r²SCAN+rVV10 gives an unsupported (001) nanosheet comprising 6 cationic layers of orthorhombic Pca21-ZrO<sub>2</sub> (polar axis c, 1×2 cell, with 2 × (OH⁻ added on the positive face and H⁺ added on the negative face), doped with 1 La for Zr and 1 interstitial H per 53 Å² cell, dopants in the middle layers) (remark: not checked against measurements; includes a rearrangement of a face) a dissolution energy of hexagonal La<sub>2</sub>O<sub>3</sub> together with H<sub>2</sub>O (displaced host cations form monoclinic ZrO<sub>2</sub>) of -0.152 eV per La. r²SCAN on r²SCAN+rVV10 geometries gives a slab model of the monoclinic Hf<sub>0.5</sub>Zr<sub>0.5</sub>O<sub>2</sub> (111) surface (P21/c, free-standing, 6 cation layers) (Hf and Zr in alternate planes, bare, doped with 2 La for Hf and 1 O vacancy per 49 Å² cell, dopants in the middle layers) (remark: not checked against measurements) a solution energy (hexagonal La<sub>2</sub>O<sub>3</sub> consumed, monoclinic HfO<sub>2</sub> formed) of 0.810 eV per La and a magnitude of the dopant-induced change in the vacuum potential step across the slab of 0.52 eV.